Simulation summary

| Compound | Space group | System | Method | Remark | Result |
|---|---|---|---|---|---|
| SnGe2Si6C | #8 | - | TASK | - | theoretical band gap Eg 0.79 eV |
| Zr3Sn | P63/mmc | - | SevenNet-l3i5 (machine-learned potential) | without LO-TO splitting | maximum zone-center phonon frequency (no LO-TO splitting) 164 cm-1 |
| GeS2 | #137 | - | rev-vdW-DF2 | - | lowest optical phonon frequency at Γ (imaginary shown as negative) 49.01 cm-1; directionally averaged lattice thermal conductivity κL at room temperature 19.54 W/mK; lattice thermal conductivity κ⊥ (normal to c) at room temperature 28.76 W/mK; lattice thermal conductivity in the c direction at room temperature 1.088 W/mK; lattice thermal conductivity (κxx + κyy + κzz)/3 at room temperature with one isotope per element 20.53 W/mK |
| NaHgInBr6 | #149 | - | r²SCAN | - | enthalpy of formation -1.14 eV per atom |
| YTiRuAg | #99 | - | LDA | - | mean atomic volume 17.5 Å³ per atom |
| Cd3HgZn2TeSe5 | Cm | - | HSE06 | - | average distance from Te to its 4 nearest neighbors 2.684 Å; average distance from Se to its 4 nearest neighbors 2.621 Å |
| Ir3S8 | #148 | - | GGA-PBEsol | - | density of states N(E) averaged over approximately EF ± 0.4 eV 0.270 states/eV per atom; shear modulus (VRH average) 84.25 GPa; Young's modulus (Voigt–Reuss–Hill average) 205.3 GPa; elastic constant C11 244.2 GPa; elastic constant C12 77.16 GPa; elastic constant C13 67.28 GPa |
| ordered Sc0.25In0.25Al0.5N | #12 | - | GGA-PBEsol | without LO-TO splitting | maximum zone-center phonon frequency (no LO-TO splitting) 652 cm-1 |
| HfSn3S5Se3 | #160 | - | optB88-vdW | - | orientationally averaged effective hole mass (harmonic average) 0.374 m₀ |
| Rb2Pd3Se4 | Fmmm | on the lattice of Cs2Pd3Se4 | r²SCAN | without LO-TO splitting | maximum zone-center phonon frequency (no LO-TO splitting) 241 cm-1 |
| Ta2W3Ti2 | #166 | - | GGA-PBEsol | - | lowest optical phonon frequency at Γ (imaginary shown as negative) 98.26 cm-1; phonon contribution to the basal-plane electrical resistivity at room temperature 27.29 micro-ohm cm; c-axis resistivity due to electron-phonon scattering at room temperature 28.34 micro-ohm cm; electron-phonon coupling strength λ 0.825; electron mean free path at room temperature 2.945 nm |
| Zr2InN | #194 | - | LDA | - | density of states N(E) averaged over approximately EF ± 0.2 eV 0.393 states/eV per atom |
| BaPbMgO2Br2 | #8 | - | r²SCAN | without LO-TO splitting | maximum zone-center phonon frequency (no LO-TO splitting) 584 cm-1 |
| NbAl | #65 | - | HSE06 | doubtful: it includes the strain energy of another functional's geometry | enthalpy of formation -0.38 eV per atom |
| TiIrCoAl | #216 | 8 GPa | GGA-PBEsol | - | mean atomic volume 12.7 Å³ per atom |
| K3AgZn2Se4 | #8 | - | r2SCAN+rVV10+SOC | - | enthalpy of formation -0.95 eV per atom |